* Al2 Cu1 Pt1 in Cmmm: N12 formation enthalpy -0.59 eV/atom
* ordered Sr0.8Ca0.2S in I4/mmm: WC (remark: doubtful: it includes the strain energy of another functional's geometry) formation enthalpy -2.21 eV/atom